DFT results

ZrMo2Al4 (I4/mmm), (110) surface / the study of adsorption in HSE06+D4 (starting from r²SCAN's structures) / Cl adsorption energy (HSE06+D4) -2.157 eV
(001)-oriented tetragonal Al5IrSc surface (P4/mmm, No. 123) / the study of adsorption in HSE06+D4 (starting from r²SCAN's structures) / Cl adsorption energy (HSE06+D4) -2.628 eV
(0001)-oriented hexagonal AlN3Ti2V2 surface (P63/mmc, No. 194) / the study of adsorption in HSE06+D4 (starting from r²SCAN's structures) / Cl adsorption energy (HSE06+D4) -3.02 eV
(100)-oriented tetragonal NZr2 surface (P42/mnm, No. 136) / the study of adsorption in HSE06+D4 (starting from r²SCAN's structures) / Cl adsorption energy (HSE06+D4) -3.59 eV